DFT results

[harmonic transition-state theory on optB88-vdW//rev-vdW-DF2] reaction Ru(CH2CHCHCH2)(PhEt)* + O* → Ru(PhEt)* + CH2CHCHCH2O* on Ru(10-11), PhEt: ethylbenzene (remark: the same calculation in rev-vdW-DF2 missed its lab check on barriers; the barrier may be far too high, as the path may not begin at the reactant's lowest pose; an earlier saddle may be higher): log₁₀(k_−1/s⁻¹), reverse step, per site with θ = 1 for each reacting adsorbate, T = 300 °C = 1.6